Calculated properties

tetragonal barium holmium tantalate (Ba$_2$HoTaO$_6$) (#87) | DFT-r2SCAN (remark: without LO-TO splitting) | highest phonon wavenumber at q = 0 (without LO–TO splitting): 821 1/cm